DFT results

## monoclinic Sr6Sn2O (space group #14), neutral O-site vacancy (V_O), supercell of 36 atoms
DFT-r2SCAN results
computed ε(lowest unoccupied) − ε(highest occupied): 0.168 eV

## triclinic In3Ga4AsSb6 (space group #1), neutral As-on-Ga antisite defect (As_Ga) (site 1 of 4), supercell of 28 atoms
TM results
computed ε(lowest unoccupied) − ε(highest occupied): 0.069 eV